Simulation summary

[r2SCAN+rVV10] tetragonal MnRbSe2 (I-4m2): interband ε_2 at 0.5 eV = 20, interband ε_2 at 0.75 eV = 5.6, interband ε_2 at 1 eV = 3.1, interband ε_2 at 1.25 eV = 1.8, interband ε_2 at 1.5 eV = 1.3, interband ε_2 at 2 eV = 0.48
[DFT (r2SCAN)] hexagonal Ag5KS3 (P-62c): electron effective mass m* = 0.19 m_0
[DFT (r2SCAN)] Ti5Al11 (P4mm): bare Drude plasma energy = 3.06 eV, smallest eigenvalue of the unscreened plasma frequency tensor = 1.71 eV, lowest plasmon frequency = 16.85 eV, solar absorptance of an opaque sample = 43 %, T_vis of a 10 nm film = 19 %, energy width ΔE of the hyperbolic window = 0.00 eV
[DFT (r2SCAN)] monoclinic In7Pt4Ba3 (C2/m): shortest Pt–In distance = 2.75 Å, shortest Ba–Pt distance = 3.23 Å
[DFT (r2SCAN)] tetragonal Al4Pt3Y2Ge (P-4m2): electronic density of states at the Fermi level N(E_F) = 0.50 per eV per atom
[r2SCAN shifted to the HSE06 gap] monoclinic Zn2Sr2AsP2 (C2/m): refractive index in the long-wavelength limit = 3.13, ε_inf = 9.80, refractive index at a wavelength of 589 nm = 3.56, optical birefringence (λ → ∞) = 0.198, birefringence Δn at 589 nm = 0.411, direct-transition absorption onset at α = 1 × 10⁴ cm⁻¹ = 1.00 eV
[r2SCAN+U] triclinic TiIn2FeO6 (P1): heat of formation = -2.21 eV per atom
[DFT (r2SCAN)] L12 TiCo3 (Pm-3m): L* (CIELAB colour) = 85, CIE 1976 a* coordinate = -3, CIELAB b* = 3, CIELAB chroma C* = 4
[DFT (r2SCAN)] rhombohedral IrNi (R-3m): energy width ΔE of the hyperbolic window = 0.00 eV, mean interband ε″ (800–2500 nm) = 66
[DFT (r2SCAN)] cubic IrEuRbH6 (F-43m): volume = 13.5 Å³ per atom
[DFT (r2SCAN)] tetragonal In8Pd4Sr (I4/mmm): heat of formation = -0.51 eV per atom
[r2SCAN+U] tetragonal PtCoSbO6 (P4_2nm): shortest Co–O distance = 1.98 Å, shortest Pt–O distance = 1.99 Å, shortest Sb–O distance = 1.99 Å
[r2SCAN+U] CrTiO4 (P2/c): pressure coefficient of the band gap dE_g/dP = 1.3 meV/GPa, calculated bandgap volume deformation potential α_V = -0.31 eV, calculated slope of the minimum direct gap vs. ln(V/V_0) = -1.72 eV, d ln M/d ln V = 1.03, inverse volume compressibility = 240 GPa
[DFT (r2SCAN)] orthorhombic Nb2Sr3Li6O11 (Pmma): calculated band gap = 4.11 eV
[DFT (r2SCAN)] MgHfIrCu (F-43m): Hf 5d electron count per atom (filled states) = 3.3, normalized first moment of the occupied Hf 5d projected density of states about E_F = -2.92 eV, Ir 5d electron count per atom (filled states) = 8.2, normalized first moment of the occupied Ir 5d projected density of states about E_F = -3.04 eV, Cu 3d electron count per atom (filled states) = 9.7, normalized first moment of the occupied Cu 3d projected density of states about E_F = -3.49 eV
[r2SCAN+rVV10] monoclinic CaSr3Ba2Te6 (C2/m): elastic constant C11 = 80.3 GPa, elastic constant C12 = 11.8 GPa, elastic constant C13 = 14.0 GPa, elastic constant C22 = 62.7 GPa, elastic constant C23 = 32.2 GPa, elastic constant C33 = 61.0 GPa